Within DFT-r2SCAN, annealed O adlayer on MnP-type RhSi(010), randomly deposited, areal density 7.8 atoms/nm² (2-sample average, 142 Å² lateral cell) is found to have a mean Rh-O bond length between added atoms and substrate of 2.10 Å and a mean Si-O bond length between added atoms and substrate of 1.65 Å.